Simulation summary

| Formula | System | Method | Remark | Effective U of the defect [eV] |
|---|---|---|---|---|
| N on O's site in amorphous InGaZnO4 of low density (5.53 g/cm³) | at an O site originally bonded to Ga at 1.85 Å, Zn at 1.87 Å, Zn at 1.97 Å | DD-PBE0 | a learned potential made the glass; not checked against measurements, and a related check on crystals missed; a single hole may be bound too weakly; one site in one model | 1.07 |